Simulation summary

When diffusion of the pair of substitutional W and a vacancy on Si sites along the (110) twin boundary in MnP-type NiSi is calculated with GGA-PBEsol (remark: not checked against measurements), the segregation energy from the same defect in bulk NiSi (negative if bound) is -1.80 eV.